compound  space group  system  theory  remark  result  experimental value
fcc iron  -  -  GGA-PBE  not the ground state; doubtful  bulk elastic modulus 182 GPa  bulk modulus = 127 GPa (fcc, zero-pressure value from linear pressure fit, synchrotron X-ray diffraction)
tetragonal Ca2CoVO6  P4/mmm  -  SevenNet-0 (machine-learned potential)  -  V/N 11.0 A^3/atom  -
orthorhombic Hf3MoN4  Imm2  -  LDA  -  V/N 10.7 A^3/atom  -
tetragonal ordered W0.5Mo0.5O3  P4cc  -1.5% biaxial strain in the (001) plane  r²SCAN  -  V/N 13.3 A^3/atom  -
rhombohedral CdNiO2  R-3m  +2.4% biaxial strain in the (0001) plane  LDA (VWN)+U  -  largest atomic spin magnetic moment 1.759 μB  -
rhombohedral CdHgSeTe  R3m  +3% biaxial strain in the (0001) plane, other dimensions held  Stillinger-Weber (force field)  without LO-TO splitting  maximum zone-center phonon frequency (no LO-TO splitting) 227 1/cm  -
hexagonal BN (boron nitride)  P-6m2  -3% uniaxial strain along [11-20]  LDA  -  energy difference ΔE with respect to the unstrained lattice 22.14 meV/atom; uniaxial normal stress (compression negative) -27.64 GPa  -
hexagonal ordered Si0.5Ge0.5  P-6m2  -  PET-MAD-S 1.6 (machine-learned potential)  -  V/N 21.4 A^3/atom  -
triclinic Nb4O5S5  P-1  -  SevenNet-0 (machine-learned potential)  without LO-TO splitting  maximum zone-center phonon frequency (no LO-TO splitting) 785 1/cm  -
β-Sb2Te3  C2/m  -  PBE+D3(BJ)  -  unit cell dimension a 15.16 Å; length of lattice vector b 4.240 Å; c-axis lattice parameter 9.628 Å; mass density 6.743 g/cc; average nearest-neighbor distance 2.896 Å; β (conventional cell) 94.64 degrees  Sb2Te3 (R-3m): density = 6.44 g/cm³ (298 K)
rhombohedral ordered In0.5Al0.5N  R-3m  -  HSE06@PBE  -  computed Eg^dir 3.524 eV  In0.5Al0.5N (alloy, wurtzite, P63mc): optical gap = 2.56 eV (film, sputtered on sapphire, degenerate n-type 10^20-10^21 cm-3, Burstein-Moss shifted)
InGaSe3  -  two-dimensional (2D) nanosheet, +2% uniaxial strain in its plane, at right angles to a shortest lattice vector  PET-MAD-S 1.6 (machine-learned potential)  -  energy difference ΔE with respect to the unstrained lattice 2.539 meV/atom; uniaxial stress (tension positive) 1.464 N/m  -
Cd2SeTe  R-3m  -  BLYP  -  V/N 28.2 A^3/atom  -
tetragonal strontium zirconate  -  +2.4% biaxial strain in the (001) plane, other dimensions held  GGA-PBEsol  -  energy difference ΔE with respect to the unstrained lattice 15.20 meV/atom; mean in-plane normal stress in the tension-positive convention 7.316 GPa  -
cubic Cu2O (cuprous oxide)  Pn-3m  +2.25% shear strain between [001] and [110]  r2SCAN+rVV10  -  computed Eg^dir 0.792 eV  unstrained Cu2O (Pn-3m): band gap = 2.17 eV (300 K, direct)
orthorhombic In3AlN2Sb2  Cmm2  at 3 GPa  r²SCAN  -  average DOS within approximately ±0.2 eV of the Fermi level 0.237 states/eV per atom  -